DFT (PBEsol) gives interstitial-site O at the 77° asymmetric boundary joining (9 5̄ 4̄ 3̄) and (3̄ 8 5̄ 7̄) grain surfaces in Ru (hcp) (number 10 of 116 candidate sites, most stable first, ranked by a machine-learned force field, solute areal density 1.09 nm⁻²) (remark: not checked against measurements) a segregation energy vs. lowest-energy bulk site in Ru (E_seg < 0: bound) of -2.04 eV.